At the DFT-r2SCAN level, the (010) surface of Y6Sb5Se (C2/m) (6.4 Å film) shows an electron work function of 3.86 eV. At the DFT-HSE06 level, a (100)-oriented YNi<sub>2</sub>Al<sub>2</sub> surface (I4/mmm) (8.1 Å thick film) shows an electron work function of 4.08 eV. According to DFT-PBEsol, a (110)-oriented Sc<sub>3</sub>HfCu<sub>2</sub> surface (P4/mmm) (6.8 Å thick film) has an electron work function of 3.50 eV. At the r2SCAN+SOC level, the (001) surface of Nb2Pt3 (Immm) (7.1 Å film) shows an electron work function of 5.40 eV. At the optB88-vdW level, a (100)-oriented CoPtNi<sub>2</sub> surface (I4/mmm) (7.2 Å thick film) shows an electron work function of 4.98 eV. At the DFT-HSE06 level, the (100) surface of Y4NbN5 (I4) (11.2 Å film) shows an electron work function of 2.04 eV. At the DFT-HSE06 level, a (110)-oriented NiAu<sub>4</sub>Zn<sub>3</sub> surface (P4/mmm) (11.1 Å thick film) shows an electron work function of 4.78 eV. At the r2SCAN+rVV10 level, a freestanding sheet of SbSe<sub>2</sub> (P-3m1) (1 ML) shows an electron work function of 5.41 eV. According to DFT-r2SCAN, the (110) surface of Ti4Ru5Sn (P4/mmm) (4.3 Å film) has an electron work function of 4.54 eV. At the DFT-PBEsol level, the (001) surface of CaCrO3 (Pnma) (7.8 Å film) (remark: not the ground state) shows an electron work function of 4.75 eV. At the rev-vdW-DF2 level, a (110)-oriented ordered W<sub>0.5</sub>Mo<sub>0.5</sub>Pt<sub>2</sub> surface (P4/mmm) (3.9 Å thick film) shows an electron work function of 5.29 eV. At the TM level, a (010)-oriented HfGa<sub>2</sub> surface (Cmmm) (12.7 Å thick film) shows an electron work function of 3.99 eV.